Calculated properties

Task: estimate the PBEsol ΔSCF on r²SCAN+rVV10 geometries result for a surface Ta atom (bonded to 5 N, and to C of the adsorbate; 0.6 Å below the adsorbate-free surface's top heavy atom) beside intact adsorbed CF3COOH on distorted form of the adsorbate-free c-TaN(100) surface (areal coverage of 0.65 per square nanometer) (remark: its lab check passed, but had no case like this; the thin slab distorts; the surface is metastable, as it has a lower form; the slab is probably too thin, so it may be 0.4 eV off).
Answer: Ta 4f7/2 CLS relative to the substrate component -0.52 eV

Task: estimate the HSE06 (relaxed in HSE06) result for H interstitial in an amorphous In-Si mixed oxide (In:Si = 14:1 by moles of metal) (averaged over sites, EF = CBM, ½H2 reference) (remark: a learned potential made the glass; not checked against measurements).
Answer: E_f (q = +1) -1.23 eV and energy of formation at charge -1, taking only the hydride form for charge -1 1.55 eV

Q: What does r²SCAN+rVV10 give for a 4-atom Mn cluster on bare β-Si3N4(0001) (lowest heaped or upright form) (remark: an atom lies within the surface; the surface is metastable, as it has a lower form)?
A: The shortest Mn-Mn internuclear distance in the cluster is 2.66 Å, the d_min to surface N is 2.00 Å, the cluster net charge from Bader analysis is 2.96 e, the net Hirshfeld spin moment of the cluster is 17.2 μ_B and the energy to detach the cluster from the support with its shape held frozen (positive if bound) is 11.17 eV.

Task: estimate the r²SCAN on HSE06 geometries result for a Li_Ga center in beta-Ga2O3 (space group C2/m, monoclinic) (charge 0, spin 1, on the Ga site with 4 O at a mean 1.84 Å, about C1 symmetry, nucleus: Ga with 6 O at 1.93 to 2.06 Å, 2.02 Å from the atom with the most spin, mean of 2 alike).
Answer: ⁶⁹Ga nuclear quadrupole coupling eQV_zz/h 12.3 MHz and net spin within the atom's Voronoi cell -0.008 electrons

Task: estimate the HSE06 result for the Ti_Hf-O_i complex in monoclinic HfO2 (space group P21/c, monoclinic) (charge -1, spin 1/2, about C1 symmetry, nucleus: Ti with 7 O at 1.86 to 2.52 Å, part of the defect, 3.61 Å from the atom with the most spin) (remark: transition-metal guests' couplings missed their lab check; this charge is never the stable one).
Answer: A_iso(⁴⁷Ti) -0.12 MHz and dipolar hyperfine constant T for ⁴⁷Ti (A∥ = a_iso + 2T) -0.07 MHz

Q: What does GGA-PBEsol give for monoclinic P21/c HfO2 with 6.25% cation-site Li doping and 4.69% of O sites vacant for charge compensation (0 GPa, Hf30Li2O61 quasirandom supercell, single configuration) (remark: not checked against measurements)?
A: The ⟨ε∞⟩ is 4.75.

Task: estimate the RPBE on rescaled r²SCAN geometries result for an unsupported 2.96-nm-thick nanosheet with (111) faces, made of Ta (space group Im-3m, cubic) (at 300 K, for charge transport in the [1-21] direction in a slab of 31 atomic planes) (remark: not checked against measurements; functionals differ widely on its moments).
Answer: ballistic Landauer conductance per width 30.4 G₀/nm, specific ballistic conductance Gb/A 0.788 ×10¹⁵ S/m², ratio of ballistic conductance per cross-sectional area to that of the bulk 0.464 and bulk-normalized conductivity (CRTA, same τ as bulk) 0.240

Task: estimate the rev-vdW-DF2 on r²SCAN+rVV10 geometries result for the reaction Nb-O + H2 → Nb-H + H-O of one molecule with one Nb-O bond in amorphous phase of Nb2O5 (single 3.99 Å bond picked for low TS energy, attacked Nb 6-fold coordinated by O, leaving O 2-fold coordinated by Nb with its other bonds at 55° and 167° to this one) (remark: barely checked against measurements; a learned potential made the glass; other bonds change too; probably about 0.2 eV too low, to judge by coupled cluster on molecules; the search is unsure in glasses with a metal; reducing the cations instead may be far more favourable; the attacked bond doesn't fully break).
Answer: reaction barrier measured from the molecule's most stable state beside the bond 0.63 eV

Q: What does ωB97M-V/SMD//B3LYP-D4 with no outer waters give for aqueous [Ru(C2H4NO2)(OH)3(H2O)] (octahedral, triplet, ligand bound by 1 amine N and 1 carboxyl O; ligand, in any protonation state: glycinate)?
A: The Ru charge in Knizia's intrinsic atomic orbital scheme is 1.62 e, the net IAO partial charge on the bound glycinate is -0.34 e, the ⟨q_IAO⟩ of the OH ligands is -0.49 e, the intrinsic atomic orbital (IAO) charge of the aqua ligand is 0.19 e, the charge of the most positive hydrogen atom in the intrinsic atomic orbital basis is 0.444 e and the spin population ρs(Ru) is 1.61.

Q: What does CCSD(T) with measured sublimation enthalpies and rev-vdW-DF2's formation energy of the solid give for the reaction 4 Al(CH3CH(CH2)CH3)3(g) + TiCpCl3(g) → TiAl(s) + 3 AlCl(g) + 12 CH3C(CH2)CH3(g) + 5/3 CH3CCH(g) + 31/6 H2(g)?
A: The ΔrH(298 K) is 14.47 eV.

Task: estimate the ωB97X-D3(BJ) result for gaseous TiF2I2.
Answer: magnitude of the dipole moment 0.73 D

Q: What does DD-PBE0 + transition-state theory with r²SCAN prefactors give for H interstitial in amorphous In-Ga-Zn-O (In:Ga:Zn = 3:1:2) (168-atom supercell, sample 4) (remark: a learned potential made the glass; the activation energy is too high, to judge by measurements)?
A: The log10 D0 (cm²/s), q = +1, 100–400 °C is -1.0.

Q: What does PBEsol at r²SCAN's lattice give for the B_Si-Sc_Si complex in 4H-SiC (space group P63mc, hexagonal) (4H polytype, charge -1, Cs symmetry, local vibrational mode: the 3rd highest of 4, in a phonon gap) (remark: its lab check passed, but had no case like this)?
A: The harmonic vibrational frequency is 707 cm-1.

Q: What does HSE06 give for an O atom (bonded to 1 P at 1.65 Å and 1 Si at 1.66 Å with an angle of 147°; bonded to the added P; at the Si/SiO2 interface at the channel's lower face) at a Si dangling bond (backed by two Si and one O) with P in place of the Si (charge 0; 0.3 Å into the Si from the Si/SiO2 interface at the channel's lower face) in a stack of La-doped HfO2/SiO2 on Si(001) (remark: one small model of the interface)?
A: The ground-state intrinsic atomic orbital (IAO) charge on the oxygen atom is -0.85 e.

Q: What does RPBE//rev-vdW-DF2 give for Al(C2H5)3 on Al/Ir-terminated IrAl(110) with 2.9 preadsorbed CH2CHCH2 per nm² (in-plane cell area 1.02 nm²) (remark: the same calculation in rev-vdW-DF2 missed its lab check on clean surfaces; an adsorbed state may be short-lived; it may split as it lands)?
A: The adsorption energy (negative values indicate binding) is 1.11 eV.

Task: estimate the rev-vdW-DF2 result for the elementary step Pt(cyclo[C(CH2)CHCHCHCH])(ads) → Pt(ads) + cyclo[C(CH2)CHCHCHCH](ads) on the Pt(111) surface (remark: this method missed its lab check; an adsorbate's ring lies on the surface, and has nearly left its metal).
Answer: activation barrier relative to the adsorbed reactant 0.40 eV

Task: estimate the PBE0-D3(BJ)//ωB97X-D3(BJ) result for the homogeneous gas-phase protolytic reaction between SiH2I2 and CH3CH(CH3)OH producing SiH2IOCH(CH3)2 and HI (remark: the same calculation in ωB97M-V missed its lab check on activation energies).
Answer: activation enthalpy at 298 K relative to the separated reactants on the singlet surface 9.7 kJ mol⁻¹

Task: estimate the r²SCAN+rVV10 result for monoclinic P21/c Hf0.25Zr0.75O2 with 6.25% cation-site Gd doping and 1.56% of O sites vacant for charge compensation (0 GPa, Zr23Hf7Gd2O63 quasirandom supercell, single configuration).
Answer: average clamped static dielectric constant 18.9, lowest principal static κ at fixed strain 15.9, intermediate principal clamped static permittivity ε^S 19.5 and highest principal static relative permittivity at constant strain 21.2

Task: estimate the r²SCAN result for a Zn atom (bonded to 3 O at 1.81 to 2.04 Å) in amorphous Ga-Zn oxide (Ga:Zn = 1:5) (defect-free, quenched sample 7) (remark: such values missed their lab check; a learned potential made the glass).
Answer: ⁶⁷Zn quadrupolar coupling constant C_Q 48.4 MHz and electric field gradient asymmetry parameter 0.89

Task: estimate the r²SCAN result for Al on La's site next to a vacancy of La in hexagonal La2O3 (space group P-3m1) (charge -3, C1 but nearly Cs symmetry, local vibrational mode: the 3rd highest of 4) (remark: its lab check passed, but had no case like this).
Answer: harmonic isotopic shift on replacing ¹⁶O with ¹⁸O at a site 1.81 Å from the defect's Al -11.3 cm-1

Task: estimate the HISS result for the Li_Zn-N_O complex in InGaZnO4 (space group P2/m, monoclinic) (ordered cation arrangement, O site bonded to 2 Ga and 2 Zn at 2.03 Å on average, net magnetization 1 μB (q = -1), 0 μB (q = -2)) (remark: the pair isn't bound at some charges; this method missed its lab check).
Answer: (-/2-) thermodynamic transition level above the valence band edge 3.60 eV and (-/2-) thermodynamic transition level below the conduction band edge 0.44 eV

Q: What does r²SCAN-D4/SMD//B3LYP-D4 give for the reaction of NH2O⁻ with GeH2(GeH3)-H (a germanium cluster model) in water that breaks the Ge–H bond (plus 3 explicit H2O, etchant conc. 1 M, proceeding associatively) (remark: this method missed its lab check; the change with temperature is unreliable; ωB97M-V's barriers for Ge and SiGe are far above those from measured etch rates)?
A: The log10 of the reaction rate per bond in 1/s from the Eyring equation at 80 °C with 1 M etchant is -6.4.

Q: What does LAK on r²SCAN geometries give for an In atom (bonded to 5 O; 2.51 Å from the defect) (the higher in coupling of 2 such) at interstitial H (charge -1; as H on metal; nearest metals In at 1.9 Å, In at 2.5 Å, In at 2.5 Å, Zn at 2.5 Å and Ga at 2.7 Å) in amorphous In-Ga-Zn oxide (In:Ga:Zn = 2:1:3) (remark: such values missed their lab check, which had only other elements; a learned potential made the glass; usually not the lowest form at this charge)?
A: The QCC C_Q for In-115 is 174 MHz.

Task: estimate the r²SCAN+rVV10 result for HfO2 (polar orthorhombic Pca2₁) doped with Sc on 6.25% of the cation sublattice and charge-balanced by vacancies on 1.56% of O sites (coherent with the (111) plane of the polar phase at -2% biaxial strain, in its own most stable orientation, one SQS supercell (Hf30Sc2O63)).
Answer: average Bader charge per Sc atom 2.11 e, average Bader charge per Hf atom 2.72 e and average Bader charge per O atom -1.36 e

Q: What does r²SCAN+rVV10 give for a Rh_Hf center in CdI2-type HfS2?
A: The Bader charge of the Rh atom in charge state -1 is 0.63 e.

Q: What does HSE06 give for the Si_Ge-Y_Ge complex in quartz-type GeO2 (charge 0, spin 1/2, about C1 symmetry, nucleus: Y with 6 O at 2.04 to 3.06 Å, part of the defect, 2.48 Å from the atom with the most spin) (remark: a lower, rearranged state exists; the isotropic part lacks core polarization)?
A: The ⁸⁹Y hyperfine A-tensor eigenvalue of smallest magnitude is 4.80 MHz, the ⁸⁹Y HFC principal value (middle in magnitude) is 4.84 MHz and the ⁸⁹Y hyperfine A-tensor eigenvalue of largest magnitude is 4.99 MHz.

Q: What does HSE06 give for F_O in amorphous In-Ga-Zn-O (In:Ga:Zn = 2:2:1) (on a host O site, original nearest neighbours Zn (1.98 Å), Zn (1.99 Å), In (2.13 Å) and In (2.33 Å)) (remark: a learned potential made the glass; not checked against measurements; one site in one model; includes a lasting rearrangement of the glass)?
A: The (+/-) thermodynamic transition level below the conduction band edge is -0.26 eV.

Task: estimate the RPBE//r²SCAN+rVV10 result for the reaction H(g) → H(surface) on Nb(110) + 1.1 H/nm² (adsorbed on the bare surface) (surface area of 0.92 nm² per cell) (remark: r2SCAN+rVV10 missed its lab check).
Answer: coverage-averaged reaction energy, 0 → this coverage -3.10 eV

Task: estimate the r²SCAN-D4//ωB97X-D3(BJ) result for the gas-phase dissociative electron attachment e⁻ + Mg(NH2)(NHtBu) → Mg(NH2) + NHtBu⁻ (remark: not checked against measurements).
Answer: thermochemical threshold Eth(0 K) 2.43 eV

Q: What does B3LYP-D4/C-PCM give for the third transition structure of acid hydrolysis by H3O⁺ of the Si-N bond of SiF3-NHSiF3 (silicon nitride cluster model) in water (3 further explicit waters, etchant at 1 mol/L, associative path; at this point: H transfer)?
A: The Si(central)–N(leaving) bond length is 1.838 Å and the modulus of the imaginary frequency ωi is 797 cm-1.

Task: estimate the r²SCAN result for an O atom (bonded to 2 In and 1 Ga; 3.17 Å from the defect) at an O vacancy (charge +2; the missing O was bonded to 1 In and 2 Ga; nearest metals In at 2.2 Å, Ga at 2.4 Å, Ga at 3.2 Å, In at 3.7 Å and Ga at 3.8 Å) in amorphous mixed oxide of indium, gallium and zinc in the atomic proportions 3:2:1 (remark: not checked against measurements; a learned potential made the glass; without the cell's charged background, about 0.2 eV higher per unit of positive charge; with the core hole its sign may differ).
Answer: initial-state ΔBE(O 1s) vs. the O mean in the defect-free film -0.36 eV and initial-state oxygen 1s core-electron binding energy minus that of the same atom without the defect 0.00 eV

Q: What does rev-vdW-DF2//r²SCAN+rVV10 give for the reaction N(g) → N(surface) on bare buckled-dimer Si(100), p(2×2) cell, following nitrogen adsorption to 1.7 × 10¹⁴ cm⁻² (surface area of 1.18 nm² per cell) (remark: r2SCAN+rVV10 missed its lab check on metals; a rebuilt layer, which a real surface needn't reach)?
A: The coverage-averaged reaction energy, 0 → this coverage is -6.31 eV.